We ran r²SCAN on monoclinic Hf₃TaC₄ in C2/m and found that its magnetic moment per atom is 0.00 μB per atom.
We ran r²SCAN on LiSn2Te3 in P4/mmm and found that its magnetic moment per atom is 0.00 μB per atom.
When monoclinic Sm₂CoHfO₆ in P2₁/c is calculated with r2SCAN+U+rVV10 (remark: 4f moments left out), the magnetic moment per atom is 0.00 μB per atom.
We ran r²SCAN on Na3LaH2O2 in Pmma and found that its magnetic moment per atom is 0.00 μB per atom.
We ran r²SCAN on rhombohedral Si₂₄O₄₈(O₂) in R3m (remark: the magnetic order is undecided) and found that its magnetic moment per atom is 0.01 μB per atom.
When tetragonal RbK₂Tl₂In₂I₇ in I4/mmm is calculated with HSE06, the magnetic moment per atom is 0.00 μB per atom.
When Ga2Ge2O7 in C2/c is calculated with r²SCAN, the magnetic moment per atom is 0.00 μB per atom.
We ran r2SCAN+rVV10 on Ca2La3Si3 in P63/mcm and found that its magnetic moment per atom is 0.00 μB per atom.
When orthorhombic OsSeS in Pca2₁ is calculated with r²SCAN, the magnetic moment per atom is 0.00 μB per atom.
When monoclinic Sc₁₅Ru₈OsPt₇Si in Cm is calculated with PBEsol, the magnetic moment per atom is 0.00 μB per atom.
We ran r²SCAN on orthorhombic ReB₃O₈ in Amm2 and found that its magnetic moment per atom is 0.00 μB per atom.
When cubic LuWC₂ in Fd-3m is calculated with r²SCAN, the magnetic moment per atom is 0.00 μB per atom.
We ran r2SCAN+rVV10 on tetragonal germanium disulphide (GeS₂) in P4₂/nmc and found that its magnetic moment per atom is 0.00 μB per atom.
We ran r2SCAN+rVV10 on ScOF in R-3m and found that its magnetic moment per atom is 0.00 μB per atom.
When monoclinic CaCu₃AlSi in P2/m is calculated with r²SCAN, the magnetic moment per atom is 0.00 μB per atom.
When Sn3O4 in P21/c is calculated with r2SCAN+rVV10, the magnetic moment per atom is 0.00 μB per atom.
We ran r2SCANh on hexagonal Sr₅V₃O₁₃ in P6₃/m and found that its magnetic moment per atom is 0.00 μB per atom.
We ran r²SCAN on cubic TiTa₃C₄ in Pm-3m and found that its magnetic moment per atom is 0.00 μB per atom.
We ran r2SCAN+rVV10 on trigonal Cs₃K(TeO₃)₂ in P-3m1 and found that its magnetic moment per atom is 0.00 μB per atom.
We ran r²SCAN on Ni2Cu4C in P-3m1 (remark: the magnetic order is undecided) and found that its magnetic moment per atom is 0.00 μB per atom.
We ran r²SCAN on tetragonal BaIrSn₂Ge in I4mm and found that its magnetic moment per atom is 0.00 μB per atom.
We ran r2SCAN+rVV10 on SrLaSbSe4 in Pnma and found that its magnetic moment per atom is 0.00 μB per atom.
We ran r²SCAN on monoclinic KV₆Si₈O₂₄ in C2/m (remark: the magnetic order is undecided) and found that its magnetic moment per atom is 0.08 μB per atom.
When orthorhombic SrLaInS₄ in Pnma is calculated with r²SCAN, the magnetic moment per atom is 0.00 μB per atom.
When tetragonal VW₂O₆ in P4₂/mnm is calculated with r²SCAN, the magnetic moment per atom is 0.00 μB per atom.
We ran r²SCAN on monoclinic Mg₂MoN₃ in C2/m and found that its magnetic moment per atom is 0.00 μB per atom.
When tetragonal Nb₂SiP₃ in P-4m2 is calculated with r²SCAN, the magnetic moment per atom is 0.00 μB per atom.
We ran r2SCAN+rVV10 on rhombohedral LiBiTe₂ in R-3m and found that its magnetic moment per atom is 0.00 μB per atom.
We ran r2SCAN+rVV10 on monoclinic Zn₂Be₈PoTe₉ in Pm and found that its magnetic moment per atom is 0.00 μB per atom.
We ran r²SCAN on V7S12 in C2/m and found that its magnetic moment per atom is 0.58 μB per atom.
We ran r²SCAN on Ba6Ca2Bi3AsSe2 in C2 and found that its magnetic moment per atom is 0.00 μB per atom.
We ran r²SCAN on orthorhombic GaRhSiO₅ in Pnnm and found that its magnetic moment per atom is 0.00 μB per atom.